Computed values

With RPBE on rescaled r2SCAN geometries, we obtain for a freestanding 1.37 nm thick membrane with (100) surface orientation, made of ZrN (Fm3̄m, No. 225) (thickness 6 ML, temperature 300 K, current direction [011]) (remark: not checked against measurements) a ballistic conductance per width of 16.2 G₀/nm, a ballistic conductance per cross-sectional area of 0.907 ×10¹⁵ S/m², a ratio to the bulk's ballistic conductance per area of 0.815 and a ratio to the bulk's conductivity (at the same constant relaxation time) of 0.760.

With r2SCAN meta-GGA, we obtain for ruthenium on the lithium site (RuLi) in LiNbO3-type LiTaO₃ a distance from the Ru atom to its nearest neighbour, O (charge -1) of 2.09 Å and a displacement of the Ru atom from the lattice site (charge -1) of 0.41 Å.

With HSE06-D3(BJ)//r2SCAN+rVV10, we obtain for the ligand transfer F* + AlH(CH3)2 → H* + AlF(CH3)2, which hands H to a top Hf atom (originally bonded to 5 F and 3 O) on surface-fluorinated monoclinic HfO₂(1̄11) (F coverage: 18.3 atoms/nm²) (1.31 nm² slab cell) (remark: not checked against measurements; the starting site has a lower form; the surface is metastable, as it has a lower form) an adsorption energy before reaction (negative if bound) of -1.89 eV.

Calculations on an O atom (bonded to 1 In, 1 Ga and 2 Zn at 1.84 to 2.28 Å) in amorphous In-Ga-Zn-O (In:Ga:Zn = 4:2:3) (quenched sample no. 1, free of defects) with HSE06 on r2SCAN geometries (remark: such values missed their lab check; a learned potential made the glass) yield a quadrupole coupling C_Q of ¹⁷O of 4.33 MHz.

Calculations on hydroxylated α-Al₂O₃(0001) with 15.3 bridging OH/nm², after adsorption of 2.9 HCl/nm² (1.37 nm² slab cell) with HSE06//r2SCAN+rVV10 yield a highest occupied level of the slab's upper half (relative to vacuum) of -8.46 eV and a lowest unoccupied level of the slab's upper half (relative to vacuum) of -1.90 eV.

With rev-vdW-DF2//r2SCAN+rVV10, we obtain for tetrakis(dimethylamido)hafnium adsorbed on a full inhibitor layer of trimethoxy(propyl)silane (bound by Si(nPr)(OMe)3 → SiC6H15O3* + ½ H2; 1.9 per nm²) on bare ruthenium(0001) (in-plane cell area 1.57 nm²) (remark: not checked against measurements) a molecular adsorption energy (negative if bound) of -0.64 eV.

Calculations on a surface Ta atom (bonded to 5 N, and to O of the adsorbate; 0.5 Å below the adsorbate-free surface's top heavy atom; one of 2 alike) beside reacted H2O2 (split into 2 × OH (on Ta)) on bare cubic TaN(100), distorted (coverage 0.65 per nm²) with PBEsol ΔSCF on r2SCAN+rVV10 geometries (remark: its lab check passed, but had no case like this; the thin slab distorts; the surface is metastable, as it has a lower form; the slab is probably too thin, so it may be 0.4 eV off; other products may be lower) yield a core-level Ta 4f7/2 binding-energy shift (relative to the substrate's own line) of 0.07 eV.

With HSE06 ΔSCF on r2SCAN geometries, we obtain for an In atom (with a share of the trapped electrons; neighbours O at 2.16, 2.19 and 2.21 Å; nearest metal Zn at 2.64 Å; 3.49 Å from the defect) at interstitial H (charge -1; as a hydroxyl; nearest metals Zn at 2.4 Å, Zn at 2.5 Å, Zn at 2.5 Å, Ga at 2.7 Å and In at 2.8 Å) in amorphous In-Ga-Zn-O (In:Ga:Zn = 5:1:6) (remark: not checked against measurements; a learned potential made the glass; it may ionize in a larger cell; metals trap two of the electrons, and in HSE06 such forms are almost never as stable as charge +1; includes a lasting rearrangement of the glass; without the cell's charged background, about 0.2 eV higher per unit of positive charge) a core-level In 3d binding-energy shift (relative to its element's mean in the defect-free film) of -0.50 eV.